When Ag7In (space group Pmmm) (on the lattice of Ag7Al) is calculated with r²SCAN, the D(E) averaged from about 0.2 eV below to about 0.2 eV above E_F is 0.252 states/eV per atom, the G_VRH is 31.87 GPa, the Young's modulus E in the Hill approximation is 88.35 GPa, the Poisson's ratio (Voigt–Reuss–Hill average) is 0.386, the isotropic aggregate V_P is 4.025 km s⁻¹ and the v_t (polycrystal) is 1.733 km s⁻¹.